| crystal | symmetry | case | functional | result |
|---|---|---|---|---|
| Zn₂CuLuTe₃Se | R3m | - | r2SCAN+rVV10 | magnetization M 0.00 Bohr magnetons per atom |
| AlBeAsSe | R3m | - | r2SCAN+rVV10 | modulus of rigidity (G) 46 GPa; elastic modulus (E) 115 GPa |
| BaLaThCuAu2Bi4 | Cc | - | HSE06 | calculated smallest direct band-gap energy E_g,dir 0.66 eV |
| CuAg₂AsS₄ | I4̄ | - | HSE06 | E_form -0.21 eV/atom |
| Ti2MoB | Cmcm | - | r2SCAN | modulus of rigidity (G) 58 GPa; elastic modulus (E) 157 GPa |
| zinc-blende InSb | F-43m | (100) surface | r2SCAN | E_surf 0.57 J m-2 |
| HfTeO₅ | C2/c | - | r2SCAN | average volume per atom 12.5 Å3/atom |
| Ba2Ge | P-62m | (10-10) surface | r2SCAN | E_surf 0.43 J m-2 |
| Ti5Pb3 | Cmcm | (201) surface | r2SCAN | E_surf 1.12 J m-2 |
| GaAuTeS | Pna2₁ | - | HSE06 | calculated smallest direct band-gap energy E_g,dir 1.66 eV |
| Be₅CO₅ | Pmn2₁ | - | r2SCAN | average volume per atom 7.4 Å3/atom |
| Nb₄TiO₅ | P4/mmm | spin-orbit: if heavy | r2SCAN with the coupling to phonons | γ (r2SCAN, with SOC correction if any) 9.79 mJ/(mol K²) |